Computed values

Cs2ThI4Br2 (C2/m) was studied in r2SCAN+rVV10 shifted to the HSE06 gap, where its refractive index at 47° from [001] at a wavelength of 589 nm equals 1.97, its RI at 589 nm (vibration direction 41° from a) equals 2.02 and its refractive index n along [010] at λ = 589 nm equals 2.04. CrGeSbO6 (P42nm) was studied in r2SCAN+U shifted to the HSE06 gap, where its ordinary refractive index at 589 nm equals 2.01 and its index of refraction along c at a wavelength of 589 nm equals 2.13. SnSO4 (P-1) was studied in r2SCAN+rVV10 shifted to the HSE06 gap, where its refractive index at 35° from [001] at a wavelength of 589 nm equals 1.91, its RI at 589 nm (vibration direction 13° from a) equals 1.92 and its n(589 nm) at 38° from the b axis equals 1.98. BaZr(IO3)6 (P-1) was studied in r2SCAN shifted to the HSE06 gap, where its RI at 589 nm (vibration direction 42° from a) equals 1.97, its n(589 nm) at 35° from the b axis equals 1.99 and its refractive index at 45° from [001] at a wavelength of 589 nm equals 2.05. Within r2SCAN shifted to the HSE06 gap, Sn$_2$IrCoNb$_2$ (Pm, monoclinic) is found to have a refractive index n along [010] at λ = 589 nm of 6.12, a RI at 589 nm (vibration direction 21° from a) of 6.15 and a refractive index at 31° from [001] at a wavelength of 589 nm of 6.22. ZnHgMg$_2$S$_4$ (I-42m, tetragonal) was studied in r2SCAN shifted to the HSE06 gap, where its ordinary refractive index at 589 nm equals 2.38 and its index of refraction along c at a wavelength of 589 nm equals 2.32. Ti$_2$NiCaO$_6$ (C2/c, monoclinic) was studied in r2SCAN+U shifted to the HSE06 gap, where its RI (λ = 589 nm, ⊥ ab plane) equals 2.03, its refractive index n along [010] at λ = 589 nm equals 2.11 and its n (E ∥ a, λ = 589 nm) equals 2.13. Within r2SCAN+rVV10 shifted to the HSE06 gap, TlK$_2$SbCl$_6$ (R3, rhombohedral) is found to have an ordinary refractive index at 589 nm of 2.00 and an index of refraction along c at a wavelength of 589 nm of 1.97. Within r2SCAN+rVV10 shifted to the HSE06 gap, Ge$_3$SeS$_2$ (P2$_1$/m, monoclinic) is found to have a refractive index at 12° from [001] at a wavelength of 589 nm of 3.90, a refractive index n along [010] at λ = 589 nm of 4.35 and a RI at 589 nm (vibration direction 21° from a) of 4.75. CdSn2S3 (Imm2) was studied in r2SCAN+rVV10 shifted to the HSE06 gap, where its n (E ∥ a, λ = 589 nm) equals 3.57, its refractive index n along [010] at λ = 589 nm equals 3.90 and its index of refraction along c at a wavelength of 589 nm equals 3.71. Bi$_3$LuO$_4$Cl$_4$ (Amm2, orthorhombic) was studied in r2SCAN+rVV10 shifted to the HSE06 gap, where its n (E ∥ a, λ = 589 nm) equals 2.36, its refractive index n along [010] at λ = 589 nm equals 2.37 and its index of refraction along c at a wavelength of 589 nm equals 2.22. Within r2SCAN shifted to the HSE06 gap, Cu$_2$SrGeS$_4$ (P3$_2$21, trigonal) is found to have an ordinary refractive index at 589 nm of 2.75 and an index of refraction along c at a wavelength of 589 nm of 2.72. FeTiF6 (Immm) was studied in r2SCAN+U shifted to the HSE06 gap, where its n (E ∥ a, λ = 589 nm) equals 1.79, its refractive index n along [010] at λ = 589 nm equals 1.76 and its index of refraction along c at a wavelength of 589 nm equals 1.98. BiCa$_4$SbS (I4mm, tetragonal) was studied in r2SCAN+rVV10 shifted to the HSE06 gap, where its ordinary refractive index at 589 nm equals 4.05 and its index of refraction along c at a wavelength of 589 nm equals 3.51. Within r2SCAN+U+rVV10 shifted to the HSE06 gap, TiInMgCl$_6$ (Cc, monoclinic) is found to have a RI at 589 nm (vibration direction 4° from a) of 1.94, a refractive index n along [010] at λ = 589 nm of 1.95 and a refractive index approximately perpendicular to (001) at a wavelength of 589 nm of 2.01. C12H19Cl3N2O (P1) was studied in r2SCAN+rVV10 shifted to the HSE06 gap, where its refractive index at 27° from [001] at a wavelength of 589 nm equals 1.59, its RI at 589 nm (vibration direction 35° from a) equals 1.81 and its n(589 nm) at 34° from the b axis equals 1.82. Within r2SCAN shifted to the HSE06 gap, TlPuO2(CO3) (P63/mmc) is found to have an ordinary refractive index at 589 nm of 1.80 and an index of refraction along c at a wavelength of 589 nm of 1.98. C4H9NO3 (P212121) was studied in r2SCAN+rVV10 shifted to the HSE06 gap, where its n (E ∥ a, λ = 589 nm) equals 1.65, its refractive index n along [010] at λ = 589 nm equals 1.55 and its index of refraction along c at a wavelength of 589 nm equals 1.61. Within r2SCAN+U shifted to the HSE06 gap, PuNiAcO$_6$ (P312, trigonal) is found to have an ordinary refractive index at 589 nm of 2.44 and an index of refraction along c at a wavelength of 589 nm of 2.32. BaGdAuS3 (Cmcm) was studied in r2SCAN shifted to the HSE06 gap, where its n (E ∥ a, λ = 589 nm) equals 2.76, its refractive index n along [010] at λ = 589 nm equals 2.67 and its index of refraction along c at a wavelength of 589 nm equals 2.77. C$_{12}$H$_{12}$Cl$_4$Cu$_2$N$_6$ (C2/c, monoclinic) was studied in r2SCAN+rVV10 shifted to the HSE06 gap, where its refractive index n along [010] at λ = 589 nm equals 1.71, its refractive index n for 589 nm light polarised nearly normal to the b–c plane equals 1.94 and its refractive index at 6° from [001] at a wavelength of 589 nm equals 2.08. Within r2SCAN shifted to the HSE06 gap, VInO$_4$-I is found to have a RI at 589 nm (vibration direction 37° from a) of 1.98, a refractive index n along [010] at λ = 589 nm of 2.05 and a refractive index at 52° from [001] at a wavelength of 589 nm of 2.09. Within r2SCAN+rVV10 shifted to the HSE06 gap, C$_{24}$H$_{40}$CoN$_2$Si$_2$ (P-1, triclinic) is found to have a RI at 589 nm (vibration direction 18° from a) of 1.67, a refractive index at 28° from [001] at a wavelength of 589 nm of 1.75 and a n(589 nm) at 58° from the b axis of 1.76. Within r2SCAN+rVV10 shifted to the HSE06 gap, CrKRbS$_3$ (C2/c, monoclinic) is found to have a RI at 589 nm (vibration direction 30° from a) of 2.26, a refractive index at 46° from [001] at a wavelength of 589 nm of 2.48 and a refractive index n along [010] at λ = 589 nm of 3.11. MoCrRb$_2$N$_4$ (R3, rhombohedral) was studied in r2SCAN shifted to the HSE06 gap, where its ordinary refractive index at 589 nm equals 4.81 and its index of refraction along c at a wavelength of 589 nm equals 4.77. Within r2SCAN shifted to the HSE06 gap, MgPbCaO$_4$ (Imma, orthorhombic) is found to have a n (E ∥ a, λ = 589 nm) of 1.95, a refractive index n along [010] at λ = 589 nm of 2.04 and an index of refraction along c at a wavelength of 589 nm of 2.09. V$_{13}$BaO$_{18}$ (P1, triclinic) was studied in r2SCAN+U shifted to the HSE06 gap, where its n(589 nm) at 42° from the b axis equals 1.80, its RI at 589 nm (vibration direction 41° from a) equals 2.15 and its refractive index at 31° from [001] at a wavelength of 589 nm equals 3.22. RbMgScSe3 (P21/m, No. 11) was studied in r2SCAN+rVV10 shifted to the HSE06 gap, where its RI at 589 nm (vibration direction 35° from a) equals 2.25, its refractive index at 55° from [001] at a wavelength of 589 nm equals 2.44 and its refractive index n along [010] at λ = 589 nm equals 2.45. Within r2SCAN+rVV10 shifted to the HSE06 gap, Al$_2$CuBr$_8$ (C2/m, monoclinic) is found to have a refractive index at 35° from [001] at a wavelength of 589 nm of 1.97, a refractive index n along [010] at λ = 589 nm of 2.04 and a RI at 589 nm (vibration direction 38° from a) of 2.23. alpha-VLi$_7$N$_4$ was studied in r2SCAN shifted to the HSE06 gap, where its ordinary refractive index at 589 nm equals 2.30 and its index of refraction along c at a wavelength of 589 nm equals 2.25. Mo$_2$ScO$_6$ (P2$_1$, monoclinic) was studied in r2SCAN+U shifted to the HSE06 gap, where its RI at 589 nm (vibration direction 8° from a) equals 2.56, its refractive index approximately perpendicular to (001) at a wavelength of 589 nm equals 2.68 and its refractive index n along [010] at λ = 589 nm equals 3.01. Within r2SCAN shifted to the HSE06 gap, CdAg$_2$SiSeS$_3$ (Cm, monoclinic) is found to have a refractive index n along [010] at λ = 589 nm of 2.62, a refractive index at 12° from [001] at a wavelength of 589 nm of 2.63 and a RI at 589 nm (vibration direction 22° from a) of 2.71.